First-principles data

HSE06+D3(BJ) predicts that monoclinic W3S4Te2 (Cm) has a calculated smallest direct gap of 2.047 eV and a hole mass (harmonic mean over directions) of 0.759 m_e.

r2SCAN+rVV10 predicts that substitutional N on the O site (NO) in tetragonal CsCoC4O4 (I-4) (substituted fraction x = 1/16) has a net spin moment of the cell of 1 μB and a largest spin moment on one atom of 0.743 μB.

DFT-HSE06 predicts that O substituting for N in LaPdGeN (P4/nmm) (1 in 8) has a density of states within about 0.4 eV of the Fermi level of 0.307 states/eV per atom.

DFT-PBEsol predicts that the (100) surface of Au3Ag (I4/mmm) (6.1 Å film) has a density of states within about 0.2 eV of the Fermi level of 0.274 states/eV per atom.

DFT-HSE06 predicts that the tetragonal Hf4ZrC5(110) surface (I4/m) (20.7 Å slab) has a density of states within about 0.2 eV of the Fermi level of 0.088 states/eV per atom.

DFT (LDA) gives the orthorhombic Ta3MoSi2(110) surface (Fmm2) (6.5 Å slab) a work function of 4.13 eV.

DFT-PBEsol gives substitutional In on the Mg site (InMg) (site 2 of 2) in monoclinic Mg2ZnS3 (Cc) (substituted fraction x = 1/12) (remark: doubtful: the moment doesn't fit the electron count, so bands are partly filled on this k-mesh) a calculated widest gap near the Fermi level of 2.125 eV and a calculated gap between filled and empty levels of 0.000 eV.

DFT-PBEsol predicts that orthorhombic Au12In3Sb (Fmm2) has an energy of formation of -0.10 eV per atom.

DFT-r2SCAN gives the monoclinic BaCaFeN2(010) surface (C2/m) (4.9 Å slab) (remark: not the ground state) a net moment of 0.60 μB per atom.

r2SCAN+D3(BJ)+SOC gives hexagonal Zn3S2Te (P63mc) (remark: doubtful: it includes the strain energy of another functional's geometry) an energy of formation of -0.78 eV per atom.

SOGGA gives Yb3Pd4 (R-3) a density of states within about 0.4 eV of the Fermi level of 0.368 states/eV per atom.

DFT-HSE06 predicts that CaWO4 (I41/amd) has a lattice constant a of 7.387 Å, a lattice constant c of 6.683 Å, a density of 5.244 g/cm³, a mean distance to the nearest neighbour of 1.870 Å and a shortest distance between two atoms of 1.770 Å. Measurements on CaWO4 (scheelite, I41/a) find a density of 6.01 g/cm³.

MACE-MPA-0 (machine-learned potential) predicts that the monoclinic CaYAgS3(100) surface (P21/m) (7.3 Å slab) has a surface energy of 0.82 J/m².

DFT-PBEsol gives the (001) surface of EuCrO3 (Pnma) (8.0 Å film) (remark: not the ground state) a net moment of 1.80 μB per atom.

DFT-r2SCAN gives cubic Na3GaH6 (Fm-3m) a mean electron mass of 0.35 electron masses.

DFT-HSE06 gives tetragonal Sc4RhGa3 (P4/mmm) a density of states within about 0.2 eV of the Fermi level of 0.340 states/eV per atom.

DFT-HSE06 gives a neutral Pt monovacancy (VPt) (site 2 of 4) in triclinic SrPt4ZnSb (P-1) (pure-element reservoirs, 42-atom supercell) (remark: doubtful: it includes the strain energy of another functional's geometry) a defect formation energy of 2.42 eV.

DFT-PBEsol predicts that γ-ZrH has a density of states within about 0.4 eV of the Fermi level of 0.561 states/eV per atom.

MACE-MPA-0 (machine-learned potential) predicts that hexagonal YCo3Ir2 (P6/mmm) has a bulk modulus of 161 GPa.

r2SCAN+SOC gives Nb2W2CN3 (P3m1) an energy of formation of -0.74 eV per atom.

DFT-HSE06 predicts that substitutional Ga on the In site (GaIn) in chalcopyrite AgInSe2 (substituted fraction x = 1/10) has a substitution energy of -0.08 eV.

DFT-HSE06 predicts that the trigonal CdHg2ZnS4(11-20) surface (P3m1) (6.1 Å slab) has an electron affinity of 4.00 eV.

DFT-PBEsol gives the monoclinic V3Co7(100) surface (C2/m) (6.2 Å slab) (remark: doubtful) a density of states within about 0.2 eV of the Fermi level of 0.728 states/eV per atom, a spin polarisation near the Fermi level of -38.03 % and a largest spin moment on one atom of 1.100 μB.

HSE06+D3(BJ) gives substitutional Bi on the S site (BiS) in monoclinic Ga4Se3S (C2/m) (substituted fraction x = 1/4) a calculated gap between filled and empty levels of 0.000 eV.

DFT-r2SCAN predicts that a neutral Zr vacancy in L12 ZrAl3 (Pm-3m) (32-atom cell) has a density of states within about 0.4 eV of the Fermi level of 0.316 states/eV per atom.

DFT-PBEsol predicts that tetragonal GdYNb2O8 (I-4m2) has a net moment of 0.58 μB per atom.

DFT-HSE06 predicts that orthorhombic Cu4ZnCdGe2Se8 (Amm2) has a calculated band gap of 0.84 eV.

HSEsol predicts that the orthorhombic MgCd2SSe2(100) surface (Immm) (7.8 Å slab) has a calculated band gap of 1.25 eV.

DFT-r2SCAN gives a neutral P vacancy in Fr2AsP2 (Fmmm) (30-atom cell, from the pure elements) a defect formation energy of 1.66 eV.

DFT-PBEsol predicts that a neutral P-on-Ge antisite in a sheet of GeP (48-atom cell, P-rich) has a defect formation energy of 0.97 eV.

DFT-r2SCAN gives the hexagonal SrZnOTe(11-20) surface (P63mc) (4.2 Å slab) an ionization potential of 5.08 eV.

HSEsol gives hexagonal Na3LiB4C4 (P-6m2) a mean electron mass of 0.29 electron masses.